tetragonal Ba₂Ge (space group P4/nmm) by G0W0 from HSE06 with spin-orbit coupling => signed inversion gap at the G0W0 level (negative when bands are inverted) 0.19 eV, G0W0 class margin 0.19 eV
hexagonal Ti₂W₂PtC₃ (space group P6₃/mmc) by PBEsol => bulk modulus B 297 GPa
orthorhombic Mo₂Re₂H₃ (space group Pbam) by PBEsol => total magnetic moment per atom 0.00 Bohr magnetons per atom
orthorhombic KMoO₂(PO₄) (space group Fddd) by r2SCAN+rVV10 => bulk modulus B 46 GPa
MnGeS3 (space group P-4) by r2SCAN+rVV10 => atomic volume 22.6 A^3/atom
orthorhombic Be₂AlO₂N (space group Cmc2₁) by r²SCAN => atomic volume 8.0 A^3/atom
tetragonal Y₃O₃TeCl (space group P4/nmm) by r2SCAN+rVV10 => total magnetic moment per atom 0.00 Bohr magnetons per atom
orthorhombic Zn₃ZrO₅ (space group Pca2₁) by r²SCAN => atomic volume 11.5 A^3/atom
monoclinic ordered BaTa₂Se₁.₅S₂.₅ (space group Pm) by r2SCAN+rVV10 => αV/3 at room temperature (r2SCAN, full QHA) 7.5 10⁻⁶/K, proportion of the positive part of the thermal expansion coefficient α at room temperature cancelled by phonons with Grüneisen parameter γ < 0, from the r2SCAN functional 0.00 %
chalcopyrite BeCN₂, compare: structure by PBEsol => GGA-PBEsol atomic volume 6.07 A^3/atom, energy of formation ΔEf (GGA-PBEsol) -0.537 eV per atom
monoclinic ZrNb₃Cr₂Mn₆ (space group Cm), (111) slab by r²SCAN => surface formation energy 2.35 J m-2
orthorhombic K₂CuP (space group Cmcm), light: 638, lifetime: 1, gap: HSE06, bands: semilocal, shift: -0.2 by AMSET (on r2SCAN's bands) (remark: with an input set by hand) => electron mobility (μe) of the cell's absorber 31.0 cm2/V·s, μh in the photovoltaic cell 1.5 cm2/V·s
orthorhombic SrMnSiO₅ (space group Cmce) by r2SCAN+U => total magnetic moment per atom 0.00 Bohr magnetons per atom
monoclinic Mg₂ZrCr (space group P2₁/m) by r²SCAN => total magnetic moment per atom 0.00 Bohr magnetons per atom
orthorhombic BO (space group Pnnm), (100) slab by r2SCAN+rVV10 => surface formation energy 0.31 J m-2
tetragonal ScAg₃Sb₂ (space group P4/nmm) by r2SCAN+rVV10 => total magnetic moment per atom 0.00 Bohr magnetons per atom